With B2GP-PLYP-D3(BJ)//ωB97X-D3(BJ), we obtain for gaseous Nb(iPr)F4 (name: tetrafluoro(isopropyl)niobium) (remark: not checked against measurements) a VIE of 10.21 eV, an adiabatic ionization energy (AIE) of 9.00 eV, an EA_vert of 0.89 eV, an electron affinity (adiabatic) of 1.55 eV and a vertical photodetachment energy of the anion of 2.04 eV.
With PBEsol at r2SCAN's lattice, we obtain for Ga on Al's site next to interstitial O in alpha-Al2O3 in R-3c (charge +1, C1 symmetry, local vibrational mode: the only one, mainly a stretch of O-O) (remark: its lab check passed, but had no case like this) a harm. freq. of 1111 cm^-1.
With binary-encounter-Bethe (BEB) theory on G0W0 levels//ωB97X-D3(BJ), we obtain for gaseous Se(SiH3) (name: (silyl)selenium) (remark: not checked against measurements) an electron energy E_max at peak ionization cross section of 56 eV.
With collision-limit rate theory on PW6B95-D3(BJ)//ωB97X-D3(BJ), we obtain for gas-phase ligand exchange between TaH3Br2 and AlH3 to form TaH4Br and AlH2Br (remark: not checked against measurements; no saddle was found, and the real rate may be far lower; the pair may be trapped as a complex) a log10 of an upper limit on the rate constant (cm³ molecule⁻¹ s⁻¹) at 100 °C in the high-pressure limit of -15.0, a log10 of an upper limit on the rate constant (cm³ molecule⁻¹ s⁻¹) at 200 °C in the high-pressure limit of -13.6, a log10 of an upper limit on the rate constant (cm³ molecule⁻¹ s⁻¹) at 300 °C in the high-pressure limit of -12.6 and a log10 of an upper limit on the rate constant (cm³ molecule⁻¹ s⁻¹) at 400 °C in the high-pressure limit of -11.9.
Calculations on an O atom (bonded to 2 Si at 1.62 to 1.65 Å with an angle of 140°; 4.4 Å from the defect's centre; 0.6 Å into the amorphous SiO2 from the Si/SiO2 interface at the channel's lower face) at interstitial H (charge -1; 0.6 Å into the amorphous SiO2 from the SiO2/HfO2 interface nearest the channel's lower face) in a stack of HfO2 on SiO2/Si(110) with HSE06 ΔSCF (remark: atoms' shifts narrowly missed their lab check; one small model of the interface) yield an O 1s binding energy shift with respect to the average peak position within the amorphous SiO2 on top of the channel without the defect of -0.97 eV.
Calculations on an O atom (of a hydroxyl; neighbours In at 2.09 Å (which has 5 O), In at 2.16 Å (6 O); H at 0.986 Å; 0.99 Å from the defect) at interstitial H (charge +1; as a hydroxyl; nearest metals Ga at 2.4 Å, In at 2.5 Å, In at 2.5 Å, Zn at 2.7 Å and Ga at 2.9 Å) in amorphous In-Ga-Zn oxide (In:Ga:Zn = 1:3:2) with r2SCAN ΔSCF (remark: a learned potential made the glass; without the cell's charged background, about 0.2 eV higher per unit of positive charge) yield a ΔEB(O 1s) with respect to the pristine-film O average of 1.15 eV.
Calculations on the etch step *W + *OH + HCl(g) → *W-Cl + H2O(g) (HCl turning OH into H2O; once the site has reacted with 1 HCl) on unmodified (001) face of monoclinic-phase WO3 (1.08 nm^2 surface supercell) with rev-vdW-DF2//r2SCAN+rVV10 (remark: not checked against measurements; a better way to the gas may need less) yield an energy of the desorbed gaseous product relative to its adsorbed state of 2.11 eV.
With RPBE on r2SCAN+rVV10 geometries, we obtain for a shorted capacitor of polar (Pca21) Hf0.5Zr0.5O2 (001) between Ti-ended TiN(111) electrodes (8 cation planes thick, ordered alloy, rock-salt TiN strained to fit the film, abrupt single-domain model, polarization counted from cubic fluorite, with Nb in place of all the outermost cations and 1/2 O added for each outermost cation at its top interface) (remark: not checked against measurements; such voltages were far off in lab checks, mostly with the wrong sign) an internal bias voltage at zero displacement field (top minus bottom electron barrier height) of 0.86 V.
Calculations on a Ga atom (bonded to 4 O; 3.72 Å from the defect) at interstitial H (charge -1; as a hydroxyl; nearest metals In at 2.4 Å, Ga at 2.5 Å, Ga at 2.7 Å, In at 2.8 Å and In at 2.8 Å) in amorphous indium gallium zinc oxide with an atomic ratio of In:Ga:Zn = 1:4:1 with r2SCAN (remark: not checked against measurements; a learned potential made the glass; metals trap two of the electrons, and in HSE06 such forms are almost never as stable as charge +1; includes a lasting rearrangement of the glass; without the cell's charged background, about 0.2 eV higher per unit of positive charge; with the core hole its sign may differ) yield a Ga 1s binding energy shift in the initial-state approximation, relative to the Ga mean in the pristine film of 0.34 eV and a ΔEB(Ga 1s, initial state) with respect to the same site in the defect-free cell of 0.09 eV.
Calculations on the etch step (*N)2(*NH)SiH + HF(g) + H2O(g) → (*N)2SiHF···*NH2 + H2O(g) (HF adding across the Si-N back bond (to *NH), with H2O as the proton's relay) on β-Si3N4(0001) at 6.0 Si-H/nm² plus 6.0 NH/nm² (supercell cross-section 1.50 nm²) with transition-state theory on HSE06-D3(BJ)//r2SCAN+rVV10 with a CCSD(T) cluster correction (remark: r2SCAN+rVV10 missed its lab check on barriers; a lower path may exist) yield a log₁₀[k(25 °C)/s⁻¹] for reaction from the adsorbed complex of -10.9, a log₁₀[k(250 °C)/s⁻¹] for reaction from the adsorbed complex of -1.5 and a log₁₀[k(600 °C)/s⁻¹] for reaction from the adsorbed complex of 3.4.
Calculations on an Al atom (in C2H6Al; bonded to 2 C, and to 2 O of the surface) of reacted AlMe3 (split into C2H6Al (on Ga and O) and CH3 (on Ga)) on bare β-Ga2O3(010) (coverage 0.73 per nm²) with r2SCAN ΔSCF on r2SCAN+rVV10 geometries (remark: its lab check passed, but had no case like this; the surface is metastable, as it has a lower form; its calibration, in a metal, may not carry over; other products may be lower) yield a BE(Al 2p3/2) relative to E_vac of the surface prior to adsorption (single-line experimental calibration) of 80.11 eV.
With r2SCAN on r2SCAN+rVV10 geometries, we obtain for a surface Ta atom (bonded to 3 N, and to O of the adsorbate; level with the adsorbate-free surface's top heavy atom; one of 2 alike) beside reacted HCOOH (split into CH2O (on Ta) and O (on Ta)) on bare θ-TaN(0001), ending in Ta (coverage 1.12 per nm²) (remark: the surface is metastable, as it has a lower form; other products may be lower) a Q_Bader of Ta (ground state) of 1.15 e and a Bader charge of Ta with the core hole (hole charge included) of 0.55 e.
Calculations on the reaction O-MoCl4* + H2O2 → O-MoCl3(OOH)* + HCl (co-reactant's ligand exchange; following O-H* + MoCl5 → O-MoCl4* + HCl; the grafted Mo is bonded to one O of the surface) on low-cristobalite SiO2(101) with 4.9 single silanol groups per square nanometre (periodic surface cell, 1.63 nm²) with r2SCAN+rVV10 yield a zero-point energy correction to the adsorption energy before reaction of 0.10 eV.
Calculations on the gas-phase TiH3I···SiH4 adduct formed prior to ligand exchange to TiH4 and SiH3I (singlet state) with ωB97M-V//ωB97X-D3(BJ) (remark: not checked against measurements) yield a ΔH(298 K) relative to separated reactants of -29.6 kJ mol⁻¹.
Calculations on an O atom (bonded to 1 In and 2 Ga; 2.65 Å from the defect) at an O vacancy holding one H (charge -1; as H on metal; the missing O was bonded to 1 In and 2 Zn; nearest metals Zn at 1.8 Å, In at 1.9 Å, Zn at 1.9 Å, In at 3.1 Å and Ga at 3.5 Å) in amorphous indium gallium zinc oxide with an atomic ratio of In:Ga:Zn = 3:1:2 with HSE06 on r2SCAN geometries (remark: such values missed their lab check; a learned potential made the glass; it may ionize in a larger cell; metals trap two of the electrons, and in HSE06 such forms are almost never as stable as charge +1) yield a ¹⁷O quadrupolar coupling constant C_Q of 4.84 MHz.
With RPBE//rev-vdW-DF2, we obtain for the SiH4* + I* → SiH3* + HI* step on Si-terminated TaSi2(10-12) bearing an I precoverage of 6.5 atoms per nm² (cell cross-section 1.53 nm^2) (remark: the barrier may be far too high, as the path may not begin at the reactant's lowest pose; the surface itself rearranges; the search may have missed a lower arrangement of the layer; it binds differently on the clean surface) a transition-state energy relative to that on the clean surface, both referenced to the gas phase of 2.41 eV.
Calculations on the dissociation of adsorbed AlHCl2 into adsorbed AlCl2 and H on the Al/Ru-terminated RuAl(110) surface with r2SCAN+rVV10//rev-vdW-DF2 (remark: the same calculation in rev-vdW-DF2 missed its lab check; the slab's lower magnetic state isn't used; the top lies below the separated reactants or products) yield a reaction barrier measured from the adsorbed reactant of 0.04 eV and an Ea,app (from the gas-phase reactant) of -3.26 eV.
With r2SCAN, we obtain for a Zn atom (bonded to 3 O at 1.84 to 1.97 Å) in gallium zinc oxide (amorphous, 1 Ga per 1 Zn) (sample 3, generated by quenching, no defect introduced) (remark: such values missed their lab check; a learned potential made the glass) a QCC C_Q for Zn-67 of 48.8 MHz and a quadrupolar asymmetry parameter ηQ of 0.42.
Calculations on the reaction Si-O + HF → Si-F + H-O of one molecule with one Si-O bond in La2Si2O7 in the amorphous state (on average for 2 bonds taken as representative) with rev-vdW-DF2 on r2SCAN+rVV10 geometries (remark: barely checked against measurements; a learned potential made the glass; probably about 0.2 eV too low, to judge by coupled cluster on molecules; the search is unsure in glasses with a metal; many such bonds gave no path; the molecule may have easier ways to react; at some sites the attacked bond doesn't fully break) yield a ΔE‡ (relative to the separated gas molecule and glass) of 0.70 eV.
Calculations on the reaction GeH3SiH3(g) + H* → SiH3* + GeH4(g) (exchange with a surface group; the molecule's Si atom gives one of its own H atoms to the leaving group, and takes the surface's) at a surface Ge atom on H-covered Ge(001)-2×1 (periodic surface cell, 2.56 nm²) with r2SCAN+rVV10 yield a lower bound on the TS imaginary frequency of 314 cm^-1.
With r2SCAN-D4//ωB97X-D3(BJ), we obtain for the WO(NH2)3Cl···NH3 precursor complex on the gas-phase protolysis pathway to WO(NH2)4 + HCl (singlet state) (remark: not checked against measurements) a ΔH(298 K) relative to separated reactants of -38.2 kJ mol⁻¹.
With r2SCAN on HSE06 geometries, we obtain for Zn on C's site in C in Fd-3m (charge -1, spin 1/2, about C3v symmetry, nucleus: C with 4 C at 1.51 to 1.56 Å, 4.15 Å from the atom with the most spin, mean of 3 alike) a local spin population from Voronoi analysis of 0.014 electrons.
Calculations on Sc_Mo defect 1.7 Å beneath the Si-terminated hexagonal MoSi2(10-11) surface with r2SCAN+rVV10 on rescaled rev-vdW-DF2 geometries (remark: the same calculation in rev-vdW-DF2 missed its lab check on pure metals) yield a substitutional formation energy E_form (Sc supplied by solid scandium, Mo removed to solid molybdenum) of -0.33 eV and an impurity segregation energy, E(this site) − E(same site type 4.6 Å deep) of -1.00 eV.
With HSE06, we obtain for Al on Hf's site next to Ta on Hf's site in monoclinic HfO2 in P21/c (in its lowest form at each charge) (remark: the pair may not be bound; the supercell may bias an open shell's anisotropy; not checked against measurements) a minimum eigenvalue of the elastic dipole tensor P(q = -2), electron chemical potential at the VBM (positive for a defect that expands the host) of -16.1 eV, a median eigenvalue of Pij for q = -2 and EF = Ev (positive = lattice expansion) of -3.9 eV and a largest elastic dipole eigenvalue at charge -2, Fermi energy at the valence-band maximum (positive if the lattice expands) of 1.3 eV.
Calculations on a Zn atom (bonded to 4 O; 3.33 Å from the defect) at interstitial H (charge +1; as a hydroxyl; nearest metals Zn at 2.5 Å, Ga at 2.7 Å, In at 2.8 Å, Zn at 3.0 Å and Zn at 3.1 Å) in amorphous In-Ga-Zn oxide (In:Ga:Zn = 1:3:6) with r2SCAN (remark: such values missed their lab check; a learned potential made the glass) yield a QCC C_Q for Zn-67 of 25.9 MHz and a quadrupolar asymmetry parameter ηQ of 0.30.
Calculations on a substitutional mercury impurity at the silicon site in 4H-SiC (4H polytype, charge 0, spin 1, on the hexagonal site of Si, about Cs symmetry, nucleus: C with 3 Si at 1.84 to 1.85 Å and 1 Hg at 2.21 Å, with the most spin) with HSE06 yield an A_iso(¹³C) of 17.2 MHz, an anisotropic ¹³C HFC A_aniso (A∥ = A_iso + 2A_aniso) of 19.3 MHz, a local spin population from Voronoi analysis of 0.420 electrons, a s-orbital spin population in the atom's PAW sphere of 0.012 electrons and an integrated p spin density inside the atomic PAW sphere of 0.226 electrons.
Calculations on an ordered monolayer of the amine C4H11N (R-NH2 → RNH2*, R = butyl) on bare (111)-oriented aluminum surface with optB88-vdW on rev-vdW-DF2 geometries (remark: this kind of calculation missed its lab check) yield a SAM packing density with the lowest energy per adsorbate (3.63 vs 4.15 vs 4.84) of 3.63 molecules/nm².
With PBEsol, we obtain for magnesium- and tungsten-codoped wurtzite AlN, with 6.25% and 2.08% of cation sites occupied, respectively (no applied stress, one quasirandom Al44Mg3WN48 supercell, single-domain homogeneous reversal by way of the h-BN-type structure) (remark: not checked against measurements) a switching barrier Eb of 149.5 meV per formula unit, an E_reversed − E_initial (dopants fixed in place) of -5.0 meV per formula unit and a c-axis spontaneous polarization, half the polarization change on switching of 130.6 μC/cm².
Calculations on a (V_O + 2H) defect near the interface of amorphous HfO2 with a MoS2 monolayer (z = 1.1 Å into amorphous HfO2, with z = 0 at interface 1) with HSE06+D3(BJ) (remark: one site in one model; the passivant doesn't stay bonded at the defect; the defect moves or rebonds away from this site) yield an integrated spin density in charge state +4 of 0.00 μB.
With LAK on r2SCAN geometries, we obtain for an In atom (bonded to 5 O; 3.44 Å from the defect) at an O vacancy holding one H (charge -1; as H on metal; the missing O was bonded to 3 In; nearest metals In at 1.8 Å, In at 2.1 Å, In at 2.4 Å, In at 3.4 Å and In at 3.6 Å) in indium zinc oxide (amorphous, 5 In per 1 Zn) (remark: such values missed their lab check, which had only other elements; a learned potential made the glass; it may ionize in a larger cell; metals trap two of the electrons, and in HSE06 such forms are almost never as stable as charge +1) a QCC C_Q for In-115 of -387 MHz.
With ωB97M-V//ωB97X-D3(BJ), we obtain for the protolytic elimination of HCl from Mo(OH)3Cl + H2O to form Mo(OH)4 in the gas phase (remark: this method missed its lab check on transition metals' reaction enthalpies) a 298 K reaction enthalpy of 70.2 kJ mol⁻¹, a Gibbs free energy of reaction at 100 °C and 1 bar of 65.6 kJ mol⁻¹, a Gibbs free energy of reaction at 200 °C and 1 bar of 64.4 kJ mol⁻¹, a Gibbs free energy of reaction at 300 °C and 1 bar of 63.1 kJ mol⁻¹ and a Gibbs free energy of reaction at 400 °C and 1 bar of 61.7 kJ mol⁻¹.
Calculations on Mo_i diffusion in cubic RuSi in No. 221 with RPBE on r2SCAN geometries (remark: not checked against measurements; a lower path may be missing) yield a migration barrier in all three dimensions of 1.13 eV, a dissolution energy of Mo at the rate-limiting saddle point (reference: bulk molybdenum) of 8.27 eV and a diffusion barrier between interstitial sites, excluding paths that rest on a host atom's site of 0.41 eV.